At the LDA level, Ni<sub>5</sub>GaSe<sub>2</sub> (space group I4/mmm) (biaxially strained by -2% in the (001) plane) shows a density of states within about 0.2 eV of the Fermi level of 0.502 states/eV per atom.
According to LDA, Li<sub>3</sub>AuF<sub>6</sub> (space group R3) (remark: doubtful: a missing or small moment may come from starting with too little spin, or none) has a density of states within about 0.2 eV of the Fermi level of 1.020 states/eV per atom.
According to LDA, B2 W<sub>0.5</sub>Mo<sub>0.5</sub> (space group Pm-3m) (biaxially strained by +2% in the (001) plane) has a density of states within about 0.2 eV of the Fermi level of 0.550 states/eV per atom, a mean Fermi velocity of 6.323 10⁵ m/s, an energy relative to the unstrained cell of 20.51 meV/atom and a mean in-plane stress, positive in tension of 11.44 GPa.
According to HSEsol, Ni2CuAl4 (space group C2/m) has a density of states within about 0.2 eV of the Fermi level of 0.247 states/eV per atom.